Calculated properties

YScIn₂N₄(010) (space group P2₁/m), 6.6 Å slab by HSE06 => computed Eg (direct) 1.205 eV
NaCuZrTe3 (space group Pnma), (100) surface, 7.4 Å film by HSE06 => computed Eg (direct) 0.590 eV
ZnSiO₃(11-20) (space group R3m), 6.3 Å slab by GGA-PBEsol => computed Eg (direct) 2.875 eV
ScClI2 (space group C2/m), sheet, 2 layers by HISS => computed Eg (direct) 3.784 eV
MgCd3Te4 (space group Cm), (010) surface, 11.5 Å film by LDA => computed Eg (direct) 1.688 eV
MgHg₂Te₃(010) (space group Imm2), 20.6 Å slab by HSE06 => computed Eg (direct) 1.331 eV
AgHg₂InS₄(010) (space group Cm), 6.2 Å slab by HSEsol => computed Eg (direct) 2.296 eV
MgCd₂STe₂(010) (space group Cm), 8.8 Å slab by PBEsol+D3(BJ) => computed Eg (direct) 2.033 eV
HfZrSn₂S₈ (space group I-4m2) by r2SCAN+D3(BJ)-ATM => computed Eg (direct) 1.477 eV
LaOBr, (101) thin film, ~14 Å thick, outermost La replaced by Y by HSE06 => computed Eg (direct) 4.506 eV
Si(010) (space group P2₁/m), H-passivated thin film, t = 11.5 Å by HSE06 => computed Eg (direct) 2.095 eV, surface energy referenced to the bulk and molecular H₂ 0.062 J m⁻² [experimental value: bulk Si (Fd-3m): smallest direct gap = 3.3 eV (298 K)]
In₄GaPAs₄(010) (space group Cm), 8.4 Å slab by HISS => computed Eg (direct) 1.890 eV